Crystal; Symmetry; Method; Energy of formation [eV per atom]; observed
monoclinic As3 Hg2 P1; Cm; r2SCAN meta-GGA; 0.02; -
orthorhombic B2 Mo4 Si1 Tc1; Fmm2; r2SCAN meta-GGA; -0.40; -
PaRhGe; Pnma; r2SCAN meta-GGA; -0.88; -
Fe2VAl; P4/mmm; r2SCAN meta-GGA; -0.20; -
hexagonal Al1 Mo3 Zr2; P6_3/mmc; r2SCAN meta-GGA; -0.27; -
rhombohedral LaNiO3; -; GGA-PBEsol; -2.25; -
tetragonal B15 H2 La3; I4/mmm; r2SCAN meta-GGA; -0.60; -
monoclinic Ga4 Ge3 N4 O8 Si1; P2; r2SCAN meta-GGA; -1.43; -
orthorhombic Cd3 Mg1 Te4; Amm2; r2SCAN+rVV10; -0.64; -
orthorhombic Sc3 Ta1 Ti1; Pnma; r2SCAN meta-GGA; 0.11; -
orthorhombic Cd2 Hg3 P12 Zn1; C222_1; r2SCAN+rVV10; -0.08; -
orthorhombic Cd1 Hg2 S2 Se1; Cmc2_1; r2SCAN+rVV10; -0.38; -
tetragonal O6 Pb2 Ti1 V1; I4mm; r2SCAN+U; -2.31; -
hexagonal Cl3 Cs1; P6_3/mmc; HSE06+D3; -1.19; -
tetragonal Hf1 Se1; P4/nmm; r2SCAN+D4; -1.20; -
monoclinic Fe2 O3; C2/m; r2SCAN+U; -1.66; Fe2 O3 (R-3c): formation enthalpy = -825.5 kJ/mol (298 K)